Computed values

compound; case; method; remark; result
gas-phase reaction AlH2(EtCp) → AlH2(cyclo[C(CH2)CHCHCHCH]) + CH3; -; optB88-vdW//PBE0-D3(BJ); not checked against measurements; ΔH_298K of reaction 287.3 kJ mol⁻¹
gas-phase reaction CH2CHCHCCH2 → CH2CHCHCCH + H; -; ωB97M-V//PBE0-D3(BJ); -; ΔH_298K of reaction 352.6 kJ mol⁻¹
gas-phase reaction BH2(CF3) → BH + CHF3; -; PBE0-D3(BJ); not checked against measurements; "ΔH_298K for the reaction 352.0 kJ mol⁻¹; reaction entropy at 298 K and 1 bar 126 J/(mol K)"
gas-phase reaction ZrH4 + H2O → ZrH3(OH) + H2; -; PBE0-D3(BJ); not checked against measurements; "ΔH_298K for the reaction -196.2 kJ mol⁻¹; reaction entropy at 298 K and 1 bar -9 J/(mol K)"
gas-phase reaction Co(acac)3 + NH3 → Co(NH2)(acac)2 + Hacac; acac: acetylacetonato; PBE0-D3(BJ); "not checked against measurements; a ground state's spin is unsure"; "ΔH_298K for the reaction 109.1 kJ mol⁻¹; reaction entropy at 298 K and 1 bar 96 J/(mol K)"
gas-phase reaction SiH3(NEt2) + H2O → SiH3(OH) + HNEt2; -; PBE0-D3(BJ); not checked against measurements; "ΔH_298K for the reaction -37.8 kJ mol⁻¹; reaction entropy at 298 K and 1 bar 14 J/(mol K)"
gas-phase reaction AlH2(CH3) → AlH(CH3) + H; -; optB88-vdW//PBE0-D3(BJ); not checked against measurements; ΔH_298K of reaction 345.7 kJ mol⁻¹
gas-phase reaction SiH2Cl2 + NH3 → SiHCl2(NH2) + H2; -; CCSD(T)//PBE0-D3(BJ); -; ΔH_298K for the reaction -59.3 kJ mol⁻¹
gas-phase formation of Al(SiH3)F2 and SiH3F from AlF3 and Si2H6 by silylation; -; PW6B95-D3(BJ)//ωB97X-D3(BJ); not checked against measurements; 298 K reaction enthalpy 34.4 kJ mol⁻¹
gas-phase insertion pathway from ZrF4 + SiCl2 to Zr(SiCl2F)F3; -; PBE0-D3(BJ)//ωB97X-D3(BJ); the same calculation in ωB97M-V missed its lab check on transition metals' reaction enthalpies; 298 K reaction enthalpy -66.8 kJ mol⁻¹
gas-phase reaction CH3C(CH2)NH2 → CH2C(CH2)NH2 + H; -; rev-vdW-DF2//PBE0-D3(BJ); not checked against measurements; ΔH_298K of reaction 368.1 kJ mol⁻¹
addition channel of the gas-phase WOF4 + H2O reaction leading to W(OH)2F4; -; PW6B95-D3(BJ)//ωB97X-D3(BJ); not checked against measurements; 298 K reaction enthalpy -21.5 kJ mol⁻¹
gas-phase reaction Sn(nPr)Cl3 → SnHCl3 + propene; -; CCSD(T)//PBE0-D3(BJ); not checked against measurements; ΔH_298K for the reaction 125.9 kJ mol⁻¹
the gas-phase ligand exchange Pt(MeCp)(CH3)3 + SiH3N(CH3)2 → Pt(N(CH3)2)(MeCp)(CH3)2 + SiH3CH3; -; PW6B95-D3(BJ)//ωB97X-D3(BJ); not checked against measurements; 298 K reaction enthalpy 69.4 kJ mol⁻¹
the gas-phase reaction SiHCl3 + H2O → SiCl3(OH) + H2; -; PBE0-D3(BJ); -; "ΔH_298K for the reaction -86.8 kJ mol⁻¹; reaction entropy at 298 K and 1 bar -21 J/(mol K)"
gas-phase reaction Hf(N(CH3)2)3Cp → Hf(N(CH3)2)3 + Cp; -; r2SCAN-D4//PBE0-D3(BJ); not checked against measurements; ΔH_298K of reaction 395.7 kJ mol⁻¹
gas-phase ligand exchange ScCp2Cl + BH3 → ScHCp2 + BH2Cl; -; PBE0-D3(BJ)//ωB97X-D3(BJ); not checked against measurements; 298 K reaction enthalpy 114.1 kJ mol⁻¹
the gas-phase reaction Rh(tfac)3 + NH3 → Rh(NH2)(tfac)2 + Htfac; tfac: trifluoroacetylacetonato; r2SCAN-D4//PBE0-D3(BJ); not checked against measurements; ΔH_298K for the reaction 162.5 kJ mol⁻¹
vapor-phase ligand metathesis of VOCl3 with Zn(C2H5)2 giving VO(C2H5)Cl2 and Zn(C2H5)Cl; -; PBE0-D3(BJ)//ωB97X-D3(BJ); not checked against measurements; 298 K reaction enthalpy -58.8 kJ mol⁻¹
the gas-phase ligand exchange Rh(CH2CHCHCH2)Cp + Al(CH3)3 → Rh(CH2CHCHCH2)(CH3) + Al(CH3)2Cp; -; ωB97M-V//ωB97X-D3(BJ); not checked against measurements; "298 K reaction enthalpy 183.4 kJ mol⁻¹; reaction free energy ΔG at 100 °C and 1 bar 172.0 kJ mol⁻¹; reaction free energy ΔG at 200 °C and 1 bar 168.8 kJ mol⁻¹; reaction free energy ΔG at 300 °C and 1 bar 165.6 kJ mol⁻¹; reaction free energy ΔG at 400 °C and 1 bar 162.3 kJ mol⁻¹"
gas-phase reaction Cu(dmap)2 → Cu(dmap) + dmap; dmap: 1-dimethylamino-2-propoxide; r2SCAN+rVV10//PBE0-D3(BJ); not checked against measurements; ΔH_298K of reaction 367.2 kJ mol⁻¹
gas-phase reaction Al(CH3CH(CH2)CH3)2Cl → Al(CH3CH(CH2)CH3)2 + Cl; -; rev-vdW-DF2//PBE0-D3(BJ); not checked against measurements; ΔH_298K of reaction 497.2 kJ mol⁻¹
gas-phase ligand exchange Mo(CH2CHCH2)Cp(CO)2 + SiH2Cl2 → MoCpCl(CO)2 + SiH2ClCH2CHCH2; -; r2SCAN-D4//ωB97X-D3(BJ); not checked against measurements; 298 K reaction enthalpy 105.5 kJ mol⁻¹
gas-phase reaction Si2H6 + H2O → SiH2(SiH3)(OH) + H2; -; ωB97M-V//PBE0-D3(BJ) in PySCF; -; ΔH_298K for the reaction -63.1 kJ mol⁻¹
the gas-phase reaction SiH3(NHtBu) → SiH3(NH2) + Me2C=CH2; -; PBE0-D3(BJ); not checked against measurements; "ΔH_298K for the reaction 69.2 kJ mol⁻¹; reaction entropy at 298 K and 1 bar 175 J/(mol K)"
gas-phase reaction Zr(NMe2)3(NiPr2) → Zr(NHiPr)(NMe2)3 + propene; -; ωB97M(2)//PBE0-D3(BJ); not checked against measurements; ΔH_298K for the reaction 77.7 kJ mol⁻¹
gas-phase reaction MoOBr2 → MoBr2 + O; -; ωB97M-V//PBE0-D3(BJ); not checked against measurements; ΔH_298K of reaction 632.2 kJ mol⁻¹
gas-phase reaction Rh(cod)Cp → Rh(cod) + Cp; cod: 1,5-cyclooctadiene; RPBE//PBE0-D3(BJ); not checked against measurements; ΔH_298K of reaction 310.4 kJ mol⁻¹
gas-phase reaction between SiCl(CH3)3 and atomic H yielding Si(CH3)3 and HCl by abstraction; -; PBE0-D3(BJ)//ωB97X-D3(BJ); -; 298 K reaction enthalpy 61.2 kJ mol⁻¹
the gas-phase reaction MgH2 + H2O → MgH(OH) + H2; -; CCSD(T)//PBE0-D3(BJ); not checked against measurements; ΔH_298K for the reaction -111.1 kJ mol⁻¹
vapor-phase ligand metathesis of TiI4 with TiCl4 giving TiClI3 and TiCl3I; -; PBE0-D3(BJ)//ωB97X-D3(BJ); not checked against measurements; 298 K reaction enthalpy 0.9 kJ mol⁻¹
gas-phase reaction SiCl3N(C(CH3)(NCH(CH3)2))(CH(CH3)2) → SiCl3N(C(CH3)(NCHCH3))(CH(CH3)2) + CH3; -; RPBE//PBE0-D3(BJ); not checked against measurements; ΔH_298K of reaction 253.7 kJ mol⁻¹